Simulation summary

| Crystal | Symmetry | System | Theory | Remark | Result |
|---|---|---|---|---|---|
| W2Ga2Al7 | C2/m, monoclinic | - | HISS+SOC | - | DOS within ~0.4 eV of EF 0.244 states/eV per atom |
| MgLa2Y | P4mm, tetragonal | neutral La-site vacancy (next to 8 La and 4 Mg), 32-atom cell | r²SCAN+SOC | - | DOS within ~0.4 eV of EF 1.187 states/eV per atom |
| Co3AgCu2 | Cm, monoclinic | substitutional Rh on the Co site (next to 4 Ag, 5 Co and 3 Cu), 1 in 18 | DFT-r2SCAN | - | DOS within ~0.4 eV of EF 0.664 states/eV per atom; spin polarization near the Fermi level -58.90 %; total spin magnetic moment of the cell 32.4 Bohr magnetons; maximum local spin moment 2.053 Bohr magnetons |
| ScHfRuCo | F-43m, cubic | - | DFT-HSE06 | doubtful: the cells may be in different spin or electronic states, so their differences needn't come from the stated change | DOS within ~0.4 eV of EF 0.266 states/eV per atom |
| YZnGa | P63mc, hexagonal | - | r²SCAN+SOC | - | DOS within ~0.4 eV of EF 0.196 states/eV per atom |
| Ti4Nb3Pd | Pmmm, orthorhombic | - | DFT-PBEsol | - | DOS within ~0.4 eV of EF 1.401 states/eV per atom |
| La2Ir3PdAl4 | P-4m2, tetragonal | neutral Pd-on-La antisite, 40-atom cell | OFR2 | - | DOS within ~0.4 eV of EF 0.557 states/eV per atom |
| Mg5Rh6Sn | C2/m, monoclinic | neutral C interstitial, 36-atom cell | DFT-r2SCAN | - | DOS within ~0.4 eV of EF 0.319 states/eV per atom |
| Mn2FeWO6 | R3, rhombohedral | - | DFT-PBEsol | - | DOS within ~0.4 eV of EF 0.395 states/eV per atom; spin polarization near the Fermi level -86.73 %; maximum local spin moment 3.913 Bohr magnetons |
| CuInSn2 | P4/mmm, tetragonal | neutral Cu-site vacancy, 32-atom cell | DFT-r2SCAN | - | DOS within ~0.4 eV of EF 0.390 states/eV per atom |
| Ta4MoS10 | R3m, rhombohedral | substitutional vanadium on the Ta site (site 4 of 4), 25% V | DFT-r2SCAN | - | DOS within ~0.4 eV of EF 0.344 states/eV per atom; spin polarization near the Fermi level -22.42 %; total spin magnetic moment of the cell 2.799 Bohr magnetons; maximum local spin moment 1.043 Bohr magnetons |
| WGe2 | I4/mmm, tetragonal | substitutional Bi on the W site, 1 in 9 | DFT-HSE06 | - | DOS within ~0.4 eV of EF 0.237 states/eV per atom |
| Mg2Ge | P4/nmm, tetragonal | substitutional Pb on the Mg site (12-fold site), 1 in 16 | HISS | - | DOS within ~0.4 eV of EF 0.191 states/eV per atom |
| Li2UN2 | P-3m1 | P substituting for N, 1 in 18 | PBEsol+D4 | - | DOS within ~0.4 eV of EF 0.858 states/eV per atom; spin polarization near the Fermi level 51.38 %; total spin magnetic moment of the cell 14.79 Bohr magnetons; maximum local spin moment 1.264 Bohr magnetons |
| CrPt9Ga2 | P4/mmm | Si substituting for Ga, 1 in 8 | DFT-r2SCAN | - | DOS within ~0.4 eV of EF 0.724 states/eV per atom; spin polarization near the Fermi level 26.31 %; total spin magnetic moment of the cell 11.71 Bohr magnetons; maximum local spin moment 3.215 Bohr magnetons |
| SrRhGa6 | P4/mmm, tetragonal | neutral Ga-site vacancy (5-fold site), 32-atom cell | OFR2 | - | DOS within ~0.4 eV of EF 0.395 states/eV per atom |
| Pt4Cu2Al9 | P3m1, trigonal | - | DFT-r2SCAN | - | DOS within ~0.4 eV of EF 0.185 states/eV per atom |
| TiV5Sb2 | P-4m2 | neutral Sb-on-Ti antisite, 32-atom cell | rMS-RPBEl | - | DOS within ~0.4 eV of EF 0.851 states/eV per atom |
| MgLa2MnC | P4/mmm, tetragonal | - | DFT-HSE06 | - | DOS within ~0.4 eV of EF 0.563 states/eV per atom; spin polarization near the Fermi level 13.69 %; maximum local spin moment 3.449 Bohr magnetons |
| Ba2Nb5O9 | P4/mmm, tetragonal | substitutional Na on the Nb site (5-fold site), 1 in 10 | DFT-HSE06 | - | DOS within ~0.4 eV of EF 0.081 states/eV per atom |
| Sc3Cu2Ga9 | Immm, orthorhombic | - | HISS | - | DOS within ~0.4 eV of EF 0.269 states/eV per atom |
| Hf2Ta2C3 | R3m, rhombohedral | neutral Hf interstitial, 28-atom cell | DFT-PBEsol | doubtful: the average over energy may be far from the value at the Fermi level itself, and can even change the other way | DOS within ~0.4 eV of EF 0.433 states/eV per atom |
| Y2Ni3TiGe4 | C222, orthorhombic | - | HISS | - | DOS within ~0.4 eV of EF 0.280 states/eV per atom |
| HfLi4Hg | C2/m, monoclinic | - | BEEF-vdW | doubtful: it relaxed to a cell whose proportions differ from the given one's by over 8% | DOS within ~0.4 eV of EF 0.634 states/eV per atom |